Formula; Symmetry; System; Method; Result
Ra₃CdO₄; R3̄c; -; Boltzmann equation in r2SCAN; mean relative phonon linewidth at 300 K (BTE, r2SCAN) 9.60 %
AgSbTe; Pnma; temperature: 300; Boltzmann equation in r2SCAN; "mean relative phonon linewidth at 300 K (BTE, r2SCAN) 4.53 %; ratio of coherence conductivity κc to total lattice thermal conductivity κL at 300 K (BTE with the r2SCAN functional) 5.33 %"
Gd₃CuO₆; P1̄; temperature: 300; Boltzmann equation in r2SCAN; "mean relative phonon linewidth at 300 K (BTE, r2SCAN) 2.71 %; ratio of coherence conductivity κc to total lattice thermal conductivity κL at 300 K (BTE with the r2SCAN functional) 13.96 %"
NaBS2; R-3c; -; Boltzmann equation in r2SCAN; mean relative phonon linewidth at 300 K (BTE, r2SCAN) 10.40 %